Simulation summary

Crystal & Case & Theory & Remark & C 1s binding energy (referenced to the vacuum level of the adsorbate-free surface, calibrated to one measured line) [eV] \\
\hline
dehydrated a-SiO₂ surface carrying free OH groups (1.4 per nm²) alongside strained, exposed Si atoms & C atom (bonded to 2 H, C and S) of intact adsorbed BuSH, adsorption density 0.69 nm⁻² & HSE06 ΔSCF on r²SCAN+rVV10 geometries & its lab check passed, but had no case like this; one small patch, and a learned potential made the glass; the surface is metastable, as it has a lower form & 292.23 \\